DFT results

With DFT (r2SCAN), we obtain for tetragonal Mn3InAl5 [P4/nmm, no. 129] a density of 4.94 g/cm³, an energy above competing phases of 32 meV/atom, a cohesive energy of 3.56 eV/atom and a states at Fermi level of 0.34 per eV per atom.